At the optB86b-vdW level, a bilayer of BiTeI (I-Bi-Te from the bottom) on BiTeI (Te-Bi-I from the bottom) in AbC BcA stacking (stacking sequence read from the bottom up, capital letters denote anions) (remark: not checked against measurements; sensitive to the choice of valence shells) shows a total energy relative to the AbC AbC-stacked bilayer of 3.29 meV per unit cell and an interlayer distance between facing atomic planes of 3.308 Å.
At the LAK ΔSCF on r2SCAN geometries level, a Zn atom (with a share of the trapped electrons; neighbours O at 1.98, 2.01 and 2.03 Å; nearest metal In at 2.61 Å; 2.52 Å from the defect) at interstitial H (charge -1; as a hydroxyl; nearest metals Zn at 2.3 Å, In at 2.5 Å, Zn at 2.5 Å, Zn at 2.7 Å and In at 3.0 Å) in amorphous indium zinc oxide with an atomic In:Zn ratio of 1:1 (remark: not checked against measurements; a learned potential made the glass; it may ionize in a larger cell; metals trap two of the electrons, and in HSE06 such forms are almost never as stable as charge +1; includes a lasting rearrangement of the glass; without the cell's charged background, about 0.2 eV higher per unit of positive charge) shows a XPS chemical shift ΔE_b of the Zn 2p level relative to its mean in the defect-free film of -0.30 eV.
At the r²SCAN level, the substitutional-interstitial Cl-N pair (Cl on the Mo site) in molybdenum (Mo) (Im-3m) (supercell: 108 sites, separation: 2.78 Å, shared host neighbors: none, Mo neighbors of N: 5) shows a closest N-Mo contact of 1.93 Å.
At the LC-ωPBE-D3(BJ)/SMD//B3LYP-D4 level, the aqueous cleavage of the B-N bond of B(NH2)2-NHB(NH2)2 (a cluster model of boron nitride) by HF2⁻ (3 further explicit waters, etchant at 1 mol/L, associative path) (remark: this method missed its lab check) shows a Gibbs free energy change from the separated reactants to the product complex at 25 °C of -10.0 kJ/mol.
At the HSE06 on r2SCAN geometries level, an O atom (bonded to 1 In and 2 Ga at 1.81 to 2.44 Å) in amorphous indium gallium oxide with an atomic In:Ga ratio of 1:5 (pristine structure from quench run 5) (remark: such values missed their lab check; a learned potential made the glass) shows an electric quadrupole coupling constant C_Q of the O-17 nucleus of 6.84 MHz.
According to r²SCAN, an In atom (bonded to 5 O at 2.04 to 2.44 Å) in amorphous indium gallium oxide with an atomic In:Ga ratio of 3:1 (pristine structure from quench run 8) (remark: such values missed their lab check, which had only other elements; a learned potential made the glass) has a ¹¹⁵In quadrupole coupling C_Q (eQV_zz/h) of 222 MHz and an electric-field-gradient (EFG) asymmetry η of 0.24.
According to DFT-LDA, antipolar orthorhombic (Pbca) ZrO2 (clamped to the polar phase's (101) plane at -2% biaxial strain, in its own lowest orientation) (remark: not checked against measurements) has an energy difference from the polar Pca2_1 film, E − E_film(Pca2_1) of -21.9 meV per formula unit.
At the r2SCAN+rVV10 level, AlN(0001) with 3 F per 4 outermost Al atoms, after adsorbing 2.0 HF per nm² (cell area 1.00 nm²) (remark: a rebuilt layer, which a real surface needn't reach; the polar slab has an unscreened field) shows a mean Bader charge of added F bonded to 1 Al of -0.88 e and a mean F-Al bond length for added fluorine bonded to 1 Al of 1.655 Å.
According to HSE, ruthenium in an interstitial position (Ru_i) in ordered In0.25Al0.75As (P-43m) (ordered alloy, chemical potentials referenced to the elemental phases) (remark: a lower state may be missing; a hybrid suits this metal reservoir poorly; not checked against measurements) has a formation energy (E_F = E_g/2) of 1.97 eV, a defect charge state q (E_F at midgap) of 0.00 e, an E_f(q = +2, E_F = E_VBM) of 0.71 eV, an E_f(q = +1, E_F = E_VBM) of 1.11 eV, an E_f(q = 0, E_F = E_VBM) of 1.97 eV and an E_f(q = -2, E_F = E_VBM) of 6.02 eV.
At the r2SCAN+rVV10 level, a surface Co atom (bonded to H and 9 Co, and to Si of the adsorbate; 0.1 Å above the adsorbate-free surface's top heavy atom) beside the adsorbed product of the step SiH2Cl* → SiH2* + Cl* (earlier: SiH2Cl2 dissociates at its bond to Cl) on clean Co(0001) (adsorbed at a surface density of 1.19 × 10¹⁴ per cm²) (remark: the product may have lower forms) shows a bond distance R(Co–H) of 1.63 Å, a minimum Co–Co bond length of 2.42 Å, a max. Co-Co bond distance of 2.55 Å and a Co–Si bond length to the adsorbate of 2.24 Å.
According to RPBE//r2SCAN+rVV10, the removal of one surface atom as CCl4(g) on diamond(111), with one H on each top C atom, after replacing 4.6 H per nm² by Cl (0.88 nm² cell) (remark: not checked against measurements; an upper bound) has a lowest removal energy found among the sites, with any ligands supplied by the surface of 9.41 eV.
At the rev-vdW-DF2 level, HI adsorbed on Rh(111) precovered with 1.9 (Cp) per nm² (1.57 nm² cell) (remark: this method missed its lab check on clean surfaces) shows an E_ad (negative = bound) of -0.63 eV.